DFT results

[r2SCAN+rVV10] Li2SnF6 in R-3: net spin moment = 0.0 μ_B/atom
[DFT (r2SCAN)] CsPrCdTe3 in Cmcm (remark: 4f moments left out): net spin moment = 0.0 μ_B/atom
[DFT (r2SCAN)] CsCaRh4As4 in P4/mmm: net spin moment = 0.0 μ_B/atom
[DFT (PBE)] Gd4ZnAl in Pmc21: net spin moment = 0.0 μ_B/atom
[DFT (r2SCAN)] Cs2MnFeH6 in I4/mmm: net spin moment = 0.0 μ_B/atom
[DFT (r2SCAN)] Hf4Os3Ir in Im-3m: net spin moment = 0.0 μ_B/atom
[DFT (r2SCAN)] LiTlCd2O4 in Cm: net spin moment = 0.0 μ_B/atom
[DFT (r2SCAN)] Ag3PO4 in C2: net spin moment = 0.0 μ_B/atom
[HSE06+D3] Bi2O2Se in P-3m1: net spin moment = 0.0 μ_B/atom
[DFT (PBE)] MoBe2C2 in P63/mmc: net spin moment = 0.0 μ_B/atom
[r2SCAN+D3] Se in C2/c: net spin moment = 0.0 μ_B/atom
[DFT (r2SCAN)] M'-type LuTaO4: net spin moment = 0.0 μ_B/atom
[DFT (r2SCAN)] CsAgH2 in C2/c: net spin moment = 0.0 μ_B/atom
[DFT (PBEsol)] LaCoC in P42/mmc: net spin moment = 0.0 μ_B/atom
[DFT (r2SCAN)] EuSi(PO4)2 in P-3 (remark: the magnetic order is undecided): net spin moment = 0.6 μ_B/atom
[r2SCAN+rVV10] SiP2 in R3: net spin moment = 0.0 μ_B/atom